DFT results

r2SCAN meta-GGA run on α-quartz SiO2, interstitial sodium atom neighboring an aluminum-for-silicon substitution, lowest formation energy configuration for each q (remark: one charge would lose its carrier to a band; not checked against measurements) finished: transition level above valence band (+1/0) = -0.06 eV, pressure coefficient of the transition level's height above the valence band (+1/0) = 11 meV/GPa, pressure coefficient of the transition level's depth below the conduction band (+1/0) = 82 meV/GPa
r2SCAN meta-GGA run on amorphous In-Ga-Zn-O (In:Ga:Zn = 2:3:1), In atom (bonded to 6 O; to 5 O without the defect; 3.65 Å from the defect) at an O vacancy holding two H (charge 0; as two H on metals; the missing O was bonded to 1 In and 2 Ga; nearest metals Ga at 1.8 Å, In at 2.2 Å, Ga at 2.4 Å, Ga at 3.4 Å and Ga at 3.8 Å) (remark: such values missed their lab check, which had only other elements; a learned potential made the glass) finished: quadrupole coupling C_Q of ¹¹⁵In = -323 MHz, field-gradient asymmetry η = 0.36
r2SCAN+rVV10 run on amorphous Al2O3 with 7.2×10¹⁴ F atoms/cm², ligand transfer F* + GaCl3 → Cl* + GaFCl2, which hands Cl to a top Al atom (originally bonded to 2 O and 2 F), 1.11 nm² surface cell (remark: one patch of a glass that a learned potential made; the surface is metastable, as it has a lower form) finished: Cl-Al distance at the transition state (a bond that the reaction forms) = 2.15 Å, Ga-F distance at the transition state (a bond that the reaction forms) = 1.80 Å, Ga-Cl distance at the transition state (a bond that the reaction breaks) = 3.38 Å, F-Al distance at the transition state (a bond that the reaction breaks) = 1.91 Å, lower bound on the transition state's imaginary frequency = 51 cm-1
RPBE run on Mg substituting for Al at the coincidence interface of RuAl(110) with O-terminated α-quartz SiO2(0001), one solute atom per 1.26 nm², matched at 10:6 surface cells, rotated by 0°, SiO2 strained by 1.1% and -1% (remark: the same calculation in r2SCAN missed its lab check; an idealized interface, with no sites tried inside the SiO2; the partner has distorted; the host has moments that may be an artifact; the interface was relaxed in a higher electronic state; the conductor would break within itself first; the fracture surfaces are metastable; the bare oxygen-rich face may have a lower form) finished: Rice-Wang change in the work of separation per solute atom (negative if embrittling) (solute on the RuAl fracture surface) = 0.32 eV
RPBE on rescaled r2SCAN geometries run on Si2 Ti1 [#70], unsupported (010) film with a thickness of 0.62 nm, made, a < b < c, 9 atomic layers thick, both surfaces Si-terminated and cut 0.72 Å above the next Ti layer, ordered H adlayer of 4.9 atoms/nm² on the top surface (remark: this method missed its lab check on elements' work functions) finished: work function (mean of the top and bottom faces) = 4.41 eV
r2SCAN meta-GGA run on C1 Ta1 [#225], interstitial chromium atom finished: Bader charge of Cr = 0.74 e, magnetic moment of Cr = 0.85 μB, relaxation volume = 18.5 Å³, shortest Cr-C distance = 1.92 Å, shortest Cr-Ta distance = 2.32 Å
r2SCAN meta-GGA run on amorphous In-Ga-Zn-O (In:Ga:Zn = 3:1:2), Ga atom (bonded to 4 O; 3.57 Å from the defect) at an O vacancy holding one H (charge -1; as H on metal; the missing O was bonded to 1 In and 3 Zn; nearest metals Zn at 1.7 Å, Zn at 1.9 Å, In at 2.0 Å, Zn at 2.1 Å and Zn at 3.3 Å) (remark: not checked against measurements; a learned potential made the glass; it may ionize in a larger cell; metals trap two of the electrons, and in HSE06 such forms are almost never as stable as charge +1; without the cell's charged background, about 0.2 eV higher per unit of positive charge; with the core hole its sign may differ) finished: initial-state Ga 1s binding-energy shift (relative to its element's mean in the defect-free film) = -0.29 eV, initial-state Ga 1s binding-energy shift (relative to the same atom without the defect) = 0.01 eV
DD-r2SCAN run on MgO [Fm-3m], Ga on Mg's site next to Sc on Mg's site, in its lowest form at each charge (remark: not checked against measurements) finished: transition level above valence band (0/-1) = 7.65 eV, pressure coefficient of the transition level's height above the valence band (0/-1) = 28 meV/GPa, pressure coefficient of the transition level's depth below the conduction band (0/-1) = 37 meV/GPa
HSE06 + one-dimensional multiphonon theory run on bixbyite In2O3 [Ia-3], Rh on In's site, on the In site with 6 O neighbours at a mean 2.18 Å, net spin 1 μB at charge +1 and 0 μB at charge 0 (remark: the host also self-traps holes; such values missed their lab check badly, and real capture can be far faster) finished: direct multiphonon capture cross-section at 300 K (hole capture at charge 0) = 1e-17 cm², direct multiphonon capture cross-section at 150 K (hole capture at charge 0) = 6.4e-18 cm², direct multiphonon capture cross-section at 450 K (hole capture at charge 0) = 2.2e-17 cm², direct multiphonon capture coefficient at 300 K (hole capture at charge 0) = 5.4e-11 cm³/s, activation energy of the capture cross-section near 300 K (hole capture at charge 0) = 0.04 eV
r2SCAN+rVV10 run on layered hexagonal (held flat) Al0.75Sc0.25N with Ca on 8.33% of the cation sites and Ti on 8.33% of the cation sites, stress-free, one quasi-random Al28Sc12Ti4Ca4N48 cell (remark: not checked against measurements) finished: energy relative to the wurtzite phase = 81.9 meV per formula unit
PBEsol on HSE06 geometries run on 4H-SiC, vanadium-for-silicon substitution neighboring a fluorine-for-carbon substitution, 4H polytype, charge -1, spin 3/2, on the hexagonal site of Si and the quasi-cubic site of C, about Cs symmetry, nucleus: V with 1 F at 1.97 Å and 3 C at 2.04 to 2.13 Å, part of the defect and with the most spin finished: net spin on the atom (in its Voronoi cell) = 2.033 electrons
HSE06 ΔSCF on r2SCAN+rVV10 geometries run on clean β-Si3N4(0001) surface, Si atom (in C6H18N3Si; bonded to H and 3 N, and to N of the surface) of reacted SiH(NMe2)3 (split into C6H18N3Si (on N and Si) and H (on N)), coverage 0.67 × 10¹⁴ cm⁻² (remark: not checked against measurements; the surface is metastable, as it has a lower form; other products may be lower) finished: core-level Si 2p3/2 binding-energy shift (relative to Si bonded to H and 3 N in gaseous SiH(NMe2)3) = 1.31 eV